We ran r²SCAN on Bi on the Sb site (5-fold site) in tetragonal Ba2ScPd4Sb3 in No. 115 (x_Bi = 6.67%) and found that its N(E) within ~0.4 eV of EF is 0.533 states/eV per atom. When tetragonal Sc4VRu5 in No. 123 is calculated with PBEsol, the N(E) within ~0.4 eV of EF is 0.704 states/eV per atom. We ran PBEsol on rhombohedral Hf4C3S in No. 166 and found that its N(E) within ~0.4 eV of EF is 0.308 states/eV per atom. We ran HSE06 on Nb on the Ta site in trigonal TaReSi in No. 157 (1 of 9 replaced) (remark: doubtful: the cells may differ in a second way, such as a distortion that only some of them made, so their differences needn't come from the stated change) and found that its N(E) within ~0.4 eV of EF is 0.371 states/eV per atom. We ran r2SCAN+SOC on tetragonal Hf4CuGa in No. 124 and found that its N(E) within ~0.4 eV of EF is 1.038 states/eV per atom. We ran HISS on monoclinic Pt2Ni3CuAl6 in No. 8 and found that its N(E) within ~0.4 eV of EF is 0.204 states/eV per atom. We ran WC on L12 TaRh3 and found that its N(E) within ~0.4 eV of EF is 0.627 states/eV per atom. We ran HSE06 on Cs2MgPbP2 in P-4m2 and found that its N(E) within ~0.4 eV of EF is 0.152 states/eV per atom. We ran PBEsol on a neutral Al-on-Mg antisite in orthorhombic SrMgInAl2 in No. 44 (25-site supercell) and found that its N(E) within ~0.4 eV of EF is 0.293 states/eV per atom. When the neutral Zr vacancy (site 3 of 3) in trigonal Zr3SeTe5 in No. 156 (36-site supercell) is calculated with LDA, the N(E) within ~0.4 eV of EF is 0.439 states/eV per atom. When tetragonal Co7ReFe8 in No. 139 (near configuration) is calculated with r²SCAN, the N(E) within ~0.4 eV of EF is 0.454 states/eV per atom, the spin polarisation of the electronic states near the Fermi level is -26.19 %, the total spin magnetic moment of the cell is 73.59 Bohr magnetons and the maximum atom-resolved spin moment is 3.152 Bohr magnetons. We ran r2SCAN+rVV10+SOC on Cu on the Mg site in tetragonal MgY2Rh in No. 123 (1 of 8 replaced) and found that its N(E) within ~0.4 eV of EF is 0.686 states/eV per atom. We ran PBEsol on the neutral Ba vacancy in rhombohedral BaSrRhGe in No. 160 (28-site supercell) and found that its N(E) within ~0.4 eV of EF is 0.908 states/eV per atom. We ran HSE06 on Ge substituting for Al in V3W2Al in P4/mmm (1 in 4) (remark: doubtful: the average over energy may be far from the value at the Fermi level itself, and can even change the other way) and found that its N(E) within ~0.4 eV of EF is 0.521 states/eV per atom. When Lu on the La site in orthorhombic La2Cu2O5 in No. 55 (1 of 8 replaced) is calculated with PBEsol, the N(E) within ~0.4 eV of EF is 0.261 states/eV per atom. When Nb on the Ta site (6-fold site) in monoclinic Zr2Ta4C5Si in No. 6 (1 of 8 replaced) is calculated with r²SCAN, the N(E) within ~0.4 eV of EF is 0.293 states/eV per atom. We ran HSE06+D3(BJ) on hexagonal TaNbW2S8 in No. 187 and found that its N(E) within ~0.4 eV of EF is 0.300 states/eV per atom. We ran PBEsol on a neutral Hf-on-Sn antisite in hexagonal Hf4SnAsN2 in No. 187 (32-site supercell) (remark: doubtful) and found that its N(E) within ~0.4 eV of EF is 0.399 states/eV per atom. When Zn on the Pd site in monoclinic YPdAs2 in No. 12 (1 of 8 replaced) is calculated with PBEsol, the N(E) within ~0.4 eV of EF is 0.569 states/eV per atom. When a neutral Mo-on-Al antisite (next to 8 Al and 4 Mo) in Mo4NiCuAl10 in Pmmm (32-atom cell) is calculated with r²SCAN, the N(E) within ~0.4 eV of EF is 0.406 states/eV per atom. When CoNi (Fm-3m) is measured, the ordered moment is 1.8 μB (for Co, neutron diffraction). When hexagonal CoNi in No. 187 is calculated with WC, the N(E) within ~0.4 eV of EF is 1.065 states/eV per atom, the spin polarisation of the electronic states near the Fermi level is -70.59 % and the maximum atom-resolved spin moment is 1.771 Bohr magnetons. When LaRh2Cu4 in I4/mmm is calculated with HSE12, the N(E) within ~0.4 eV of EF is 0.532 states/eV per atom. When cubic Sr2TiOsO6 in No. 225 is calculated with r²SCAN, the N(E) within ~0.4 eV of EF is 0.473 states/eV per atom. We ran HSE06 on the neutral Yb vacancy in trigonal LiYbCu2P2 in No. 164 (24-site supercell) and found that its N(E) within ~0.4 eV of EF is 0.367 states/eV per atom. We ran MS-PBEl on monoclinic Hf4AlGe7 in No. 5 and found that its N(E) within ~0.4 eV of EF is 0.228 states/eV per atom. When orthorhombic Cu2ZnGeS2Te2 in No. 42 is calculated with r2SCAN-L, the N(E) within ~0.4 eV of EF is 0.150 states/eV per atom. We ran r²SCAN on the neutral Ga vacancy in hexagonal Zr2Ga in No. 194 (36-site supercell) and found that its N(E) within ~0.4 eV of EF is 0.933 states/eV per atom. We ran PBEsol on Cd substituting for Mg in Ca2MgZn3 in P63/mmc (1 in 6) and found that its N(E) within ~0.4 eV of EF is 0.536 states/eV per atom. We ran LDA on Hf on the Sc site in tetragonal ScCu6Si2 in No. 123 (1 of 4 replaced) and found that its N(E) within ~0.4 eV of EF is 0.334 states/eV per atom. When Si on the As site (site 1 of 3) in tetragonal Y2IrNi3As4 in No. 115 (1 of 16 replaced) is calculated with LDA, the N(E) within ~0.4 eV of EF is 0.504 states/eV per atom. When Sc on the Ta site (site 1 of 2) in orthorhombic Ta3NbW4 in No. 47 (x_Sc = 8.33%) is calculated with PBEsol, the N(E) within ~0.4 eV of EF is 0.796 states/eV per atom. When Cd on the Al site (site 1 of 2) in tetragonal AgCu15Al4 in No. 123 (x_Cd = 25%) is calculated with PBEsol, the N(E) within ~0.4 eV of EF is 0.318 states/eV per atom.